DFT (PBEsol) gives the sodium niobium nitride NaNbN$_{2}$ in R$\bar{3}$m (remark: without LO-TO splitting) a highest optical phonon frequency at Γ of 648 1/cm. MACE-MPA-0 (machine-learned potential) predicts that Sn$_{2}$NbSr$_{2}$BaO$_{9}$ in P3m1 has a formation energy from the elements of -2.53 eV per atom. hybrid DFT (HSE06) gives Zn$_{3}$Be$_{2}$Se$_{4}$Te in R3m (-1% biaxial strain in the (11-20) plane) a calculated bandgap of 2.54 eV. DFT (r2SCAN) gives TaMo2N in C2/m (on the lattice of TaV2N) a ⟨d$_{NN}$⟩ of 2.023 angstrom and an avg. NN distance at the Mo site (2 neighbors) of 2.032 angstrom. r²SCAN+D3(BJ) gives the beryllium magnesium oxide BeMg$_{3}$O$_{4}$ in I$\bar{4}$2m a static relative permittivity of 6.3. DFT (r2SCAN) gives the tin silicide Sn$_{3}$Si$_{5}$ in P$\bar{4}$3m a calculated bandgap of 0.69 eV. DFT (r2SCAN) predicts that the barium hafnium zirconium oxide Ba$_{3}$Hf$_{2}$ZrO$_{9}$ in P$\bar{3}$m1 (remark: doubtful) has a hole effective mass m$_{h}$* harmonically averaged over directions of 1.281 m₀. DFT (PBEsol) predicts that Be$_{2}$Na$_{2}$AsP in Imma has a CBM effective mass of 0.50 m₀. PET-MAD-S 1.6 (machine-learned potential) predicts that YZn2Al in R-3m (remark: without LO-TO splitting) has a highest optical phonon frequency at Γ of 330 1/cm. PET-OMat-S (machine-learned potential) gives the tin lead telluride Sn$_{5}$PbTe$_{6}$ in P$\bar{3}$1m a B$_{0}$ of 35 GPa. HSEsol predicts that alpha-Cr$_{2}$Ti (-1.5% biaxial strain in the (001) plane) has a calculated bandgap of 0.00 eV. PET-OMAD-S+D3(BJ) (machine-learned potential) predicts that the magnesium cadmium zinc sulfide Mg$_{2}$CdZnS$_{4}$ in Amm2 has a mean atomic volume of 21.6 Å³ per atom. DFT (r2SCAN) gives the magnesium zinc oxide Mg$_{4}$ZnO$_{5}$ in R$\bar{3}$m (at 3 GPa) a mean atomic volume of 9.2 Å³ per atom. DFT (LDA) gives the tin lead germanide SnPb$_{3}$Ge$_{4}$ in P3m1 a B$_{0}$ of 48 GPa. DFT (PBEsol) gives Ba2In2O5 in Ima2 (-1.2% uniaxial strain along [100]) a strain energy of 0.661 meV/atom and a uniaxial tensile stress (negative in compression) of -1.047 GPa. DFT (LDA) predicts that CaSn$_{4}$ intermetallic in I4/mmm has a mean atomic volume of 28.9 Å³ per atom.